Calculations on Rb4MgMn3F12 in Im-3m with r²SCAN yield a magnetic moment of 0.2 μB per atom.
With GGA-PBE, we obtain for PtNi2 in P-3m1 a magnetic moment of 0.5 μB per atom.
With GGA-PBEsol, we obtain for VNbO4 in Cmmm (in the unit cell of CrNbO4) a magnetic moment of 0.3 μB per atom.
With revPBE, we obtain for Mn4Pd2AlBi in Cm (remark: not the ground state) a magnetic moment of 1.9 μB per atom.
Calculations on TiZn2 in P63/mmc (-1.5% [11-20] uniaxial strain) with revPBE yield a magnetic moment of 0.4 μB per atom.
With DFT-LDA, we obtain for La2Co2O3Se2 in I4/mmm (AFM, alternating (101) planes) a magnetic moment of 0.0 μB per atom.
Calculations on LiDy4FeCd2 in R-3m with GGA-PBE yield a magnetic moment of 2.6 μB per atom.
With GGA-PBE, we obtain for BaSrMn2O6 in P-6m2 (+2.4% [1-100] uniaxial strain) (remark: not the ground state) a magnetic moment of 0.6 μB per atom.
Calculations on LiPbNiF6 in P-31c with r²SCAN yield a magnetic moment of 0.1 μB per atom.
With DFT-LDA, we obtain for Mn3IrAl3Sn in P-6m2 (-2.4% (0001) biaxial strain) a magnetic moment of 0.6 μB per atom.
With GGA-PBEsol, we obtain for CrNiSe2 in P-3m1 (-0.8% uniaxial strain along [1-100]) a magnetic moment of 0.6 μB per atom.
With r²SCAN+rVV10, we obtain for GeCr2SiTe6 in R3 (shear strain of +2.25% between the [1-100] and [11-20] directions) a magnetic moment of 0.6 μB per atom.